First-principles data

With HSE06 hybrid DFT, we obtain for a neutral Ni-on-Au antisite in La2Ni3AuAs4 in P-4m2 (40-atom cell, from the pure elements) (remark: doubtful: it includes the strain energy of another functional's geometry) a defect formation energy of -0.76 eV. With r2SCAN meta-GGA, we obtain for Ag4Cu(001) in C2/c, no. 15 (9.2 Å film) a calculated band gap E_g of 0.00 eV. Calculations on Sn3Ge6Si14P in P1, no. 1 (close pair) with PET-OMat-S (machine-learned potential) yield a pair binding energy (negative = bound) of 1.011 eV. With HSE06 hybrid DFT, we obtain for Ti3Ir2In3(10-10) in P-62m, no. 189 (6.3 Å film) a calculated band gap E_g of 0.00 eV. With vdW-DF3-opt1, we obtain for Ta2NbCN2 in P3m1, no. 156 (remark: doubtful: it includes the strain energy of another functional's geometry) an enthalpy of formation of -1.07 eV/atom. Calculations on a two-dimensional crystal of NbCo2Te3 in P21/m, no. 11 (1 layer) with r²SCAN+rVV10 yield an enthalpy of formation of -0.22 eV/atom. With MACE-MPA-0 (machine-learned potential), we obtain for Sr4Au2N(100) in I4/mmm, no. 139 (7.6 Å film) a surface formation energy of 0.36 J/m^2. Calculations on Ta2WMo8 in C2/m, no. 12 with EAM (force field) yield an incompressibility of 262 GPa. Calculations on the Cd_Sb defect in Sn2InSbTe5 in P21, no. 4 (1 in 4) with HSE06 hybrid DFT yield a calculated widest gap in the density of states around E_F of 0.908 eV and a calculated energy gap between occupied and unoccupied states of 0.000 eV. With HSE06 hybrid DFT, we obtain for Mn2AgAl3(110) in P4/mmm, no. 123 (7.8 Å film) (remark: doubtful: it includes the strain energy of another functional's geometry) a surface formation energy of 1.17 J/m^2. Calculations on CsRh2As2(101) in I4/mmm, no. 139 (7.7 Å film) with TM yield a work function φ of 3.81 eV. Calculations on the Ta_Nb defect (6-fold site) in CaNb3O6 in Immm, no. 71 (1 in 12) with GGA-PBEsol yield a density of states within about 0.4 eV of the Fermi energy of 0.392 states/eV per atom. Calculations on NbAu2Ag in P4/mmm, no. 123 with PET-OMat-S (machine-learned potential) yield an average volume per atom of 17.8 A^3/atom. Calculations on As substituting for S (site 4 of 4) in weissbergite (TlSbS2) in P-1 (1 in 16) with BLYP yield a calculated widest gap in the density of states around E_F of 0.592 eV and a calculated energy gap between occupied and unoccupied states of 0.000 eV. Measurements on undoped TlSbS2 (P-1) find a band gap of 1.54 eV (300 K, indirect, electroabsorption). Calculations on the Be_Si defect in B20 cobalt monosilicide in P213, no. 198 (12.5% Be) with r2SCAN meta-GGA (remark: doubtful) yield a unit cell dimension a of 4.370 Å, an average bond length at the dopant site (13 nearest neighbors) of 2.499 Å and a change in cell volume per atom of -0.897 %. With r2SCAN meta-GGA, we obtain for Cl substituting for S (site 1 of 3) in Zn2SSe in Cm (1 in 9) (remark: doubtful) a substitution energy of 1.80 eV. With r2SCAN meta-GGA, we obtain for the neutral V_Ga defect (site 2 of 3) in In2Ga3AlSb6 in Pm, no. 6 (24-atom cell) a mean outward NN displacement Δr around the defect of -0.183 Å and a maximum host-atom displacement of 0.310 Å. Calculations on the Si_Mg defect in wolframite-type magnesium molybdate (25% Si) with PBEsol+DMFT yield a largest local d moment surviving at long times in the paramagnet of 0.863 Bohr magnetons and a largest unscreened (instantaneous) d-shell local moment of 1.652 Bohr magnetons. Calculations on a two-dimensional crystal of Sb2Te5 in C2/m, no. 12 (1 layer) with rVV10 yield a cleavage energy E_cl of 0.37 J/m^2. With GGA-PBEsol, we obtain for the As_Si defect (3-fold site) in Hf2Ni2Si3 in P21/m, no. 11 (1 in 12) a substitution energy of 0.85 eV. With r2SCAN meta-GGA, we obtain for SrPtAs(110) in I41md, no. 109 (13.6 Å film) a surface formation energy of 0.83 J/m^2. Calculations on Pd3AgZn(001) in C2/m, no. 12 (14.1 Å film) with HSE06 hybrid DFT (remark: doubtful: it includes the strain energy of another functional's geometry) yield a surface formation energy of 1.23 J/m^2. Calculations on MgY2Au in P4/mmm, no. 123 with mBEEF (remark: doubtful: it includes the strain energy of another functional's geometry) yield an enthalpy of formation of -0.60 eV/atom. With HSE06 hybrid DFT, we obtain for Sn substituting for As in BaZrAs2O8 in C2/m (1 in 8) a unit cell dimension a of 8.962 Å, a unit-cell edge length b of 5.649 Å, a c lattice constant of 7.875 Å, an average bond length at the dopant site (4 nearest neighbors) of 1.937 Å and a change in cell volume per atom of 1.952 %. With HISS+SOC, we obtain for a sheet of Te2Se in P63mc (2 layers) (remark: doubtful) an ionization potential (IP) of 6.10 eV. With r2SCAN meta-GGA, we obtain for Pd3CuO6 in R3 a unit cell dimension a of 5.169 Å and a c lattice constant of 14.05 Å. With HSE06 hybrid DFT, we obtain for the Br_I defect (next to 1 In, 3 K and 2 Na) in K2NaInI4 in P2/m, no. 10 (4.17% Br) a calculated widest gap in the density of states around E_F of 3.496 eV and a calculated energy gap between occupied and unoccupied states of 3.496 eV. Calculations on Pt substituting for Ni (next to 4 Fe, 4 Mn and 4 Ni) in Mn2Fe3Pd3Ni2 in P4mm (25% Pt) with vdW-DF-cx (remark: not the ground state) yield a density of states within about 0.4 eV of the Fermi energy of 0.879 states/eV per atom, a spin polarization near E_F of -45.45 %, a total spin moment per cell of 36.49 Bohr magnetons and a maximum site-projected spin moment of 3.768 Bohr magnetons. With SevenNet-l3i5 (machine-learned potential), we obtain for Si substituting for Sb in Rh4Zn3Sb in I4/mmm (1 in 4) a substitution energy of -1.39 eV. Calculations on Sn substituting for Te in hexagonal GaTe in P63/mmc (1 in 16) with DFT-LDA (remark: doubtful: it includes the strain energy of another functional's geometry) yield a substitution energy of 1.74 eV. Calculations on the P_O defect (site 4 of 4) in CaGe2O5 in Pbam, no. 55 (1 in 20) with DFT-LDA yield a total spin moment per cell of 1 Bohr magnetons and a maximum site-projected spin moment of 0.789 Bohr magnetons. With HSE06 hybrid DFT, we obtain for SrCaNI in P-6m2 a calculated widest gap in the density of states around E_F of 3.060 eV and a calculated energy gap between occupied and unoccupied states of 3.060 eV.